DFT results

| Formula | Case | Functional | Remark | Result |
|---|---|---|---|---|
| ferroelectric orthorhombic HfO₂ | point defect Lu_Hf, net spin 2 μB at charge +1 and 1 μB at charge 0 | DD-r²SCAN | the same atoms are lower as another defect; from an extrapolated curve; such values missed their lab check | Franck–Condon shift dFC in charge state +1, from the geometry of charge state 0 1.08 eV; electron–phonon coupling strength (Huang–Rhys factor) in charge state +1, from the geometry of charge state 0 35 |
| the reaction AlFI* → AlF* + I* on Al-terminated γ-TiAl(110) | - | harmonic transition-state theory on optB88-vdW//rev-vdW-DF2 | the same calculation in rev-vdW-DF2 missed its lab check on barriers | decadic logarithm of the forward rate coefficient in s⁻¹ at 200 °C 9.7; decadic logarithm of the forward rate coefficient in s⁻¹ at 300 °C 10.3; decadic logarithm of the forward rate coefficient in s⁻¹ at 400 °C 10.7; log10 of the reverse rate constant in s⁻¹ at 300 °C, per site at unit coverages 11.9 |